YSc$_4$ (space group I4/mmm), point defect V$_{Sc}^{0}$ (next to 12 Sc), Y-rich environment, 25 atoms per supercell by MACE-MPA-0 (machine-learned potential) → formation energy 1.81 eV
lithium niobite (space group P6$_3$/mmc), point defect Mg$_{Nb}$, site fraction 1/8 by rev-vdW-DF2 (remark: doubtful: the moment doesn't fit the electron count, so bands are partly filled on this k-mesh) → total spin magnetic moment of the cell 0.556 Bohr magnetons, largest single-site spin moment (m$_{max}$) 0.135 Bohr magnetons
TaMoN (space group P4/nmm), point defect Ca$_{Ta}$, site fraction 1/8 by HSE06 hybrid DFT → near-Fermi-level density of states (DOS, window half-width ≈ 0.4 eV) 0.184 states/eV per atom
Cd2Sn4Zn2O7N (space group Cm), middle pair by rVV10 (remark: doubtful: the reference from which the result counts may be unsound) → E$_{int}$ of the pair (< 0 for attraction) -0.841 eV
(010) TlNi$_3$O$_6$ surface (space group C2/m), 16.9 Å thick layer by HSE06 hybrid DFT → magnetic moment per atom 0.10 μB per atom
(11$\bar{2}$0) NiCuAl$_3$ surface (space group R3m), 6.9 Å thick layer by HISS (remark: doubtful: it includes the strain energy of another functional's geometry) → E$_{surf}$ 1.46 J/m^2
Nb$_3$Mn$_7$FeIn (space group P3m1), point defect Sc$_{Nb}$ (next to 3 In, 12 Mn and 1 Nb), site fraction 1/9 by r2SCAN meta-GGA → near-Fermi-level density of states (DOS, window half-width ≈ 0.4 eV) 1.157 states/eV per atom
Hf$_3$IrAu$_2$Al$_3$ (space group P31m), point defect Hf$_{Au}^{0}$, relative to the pure elements, supercell of 27 atoms by HSE06 hybrid DFT (remark: doubtful: it includes the strain energy of another functional's geometry) → formation energy 3.96 eV
LuPtSn (space group P31m), point defect V$_{Lu}^{0}$, supercell size: 27 atoms by optB88-vdW → near-Fermi-level density of states (DOS, window half-width ≈ 0.4 eV) 0.456 states/eV per atom
(11$\bar{2}$0) BaCa$_2$Mg$_2$In$_2$ surface (space group R$\bar{3}$m), 10.2 Å thick layer by r2SCAN meta-GGA → workfunction 3.27 eV
Nb$_2$GaN (space group P6$_3$/mmc), point defect Zn$_{Ga}$, 25% Zn doping by HSE06 hybrid DFT → near-Fermi-level density of states (DOS, window half-width ≈ 0.4 eV) 0.382 states/eV per atom
Rb2TaF2Br4 (space group C2/m), (110) surface, 11.9 Å film by r2SCAN meta-GGA → near-Fermi-level density of states (DOS, window half-width ≈ 0.2 eV) 0.529 states/eV per atom
Mg$_4$NiCu$_2$ (space group R$\bar{3}$m), point defect Au$_{Ni}$, site fraction 1/4 by rev-vdW-DF2 → near-Fermi-level density of states (DOS, window half-width ≈ 0.4 eV) 0.358 states/eV per atom
Y$_3$Ni$_2$Zn (space group P4/mmm) by DFT (PBEsol) → near-Fermi-level density of states (DOS, window half-width ≈ 0.4 eV) 0.695 states/eV per atom
(11$\bar{2}$0) MgCdSSe surface (space group P3m1), 4.2 Å thick layer by mBEEF (remark: doubtful: it includes the strain energy of another functional's geometry) → E$_{surf}$ 0.36 J/m^2
MgAl2O4 (space group Cmcm), Zn substituting for Al, 1 in 20 by r2SCAN meta-GGA → total spin magnetic moment of the cell 1 Bohr magnetons, largest single-site spin moment (m$_{max}$) 0.293 Bohr magnetons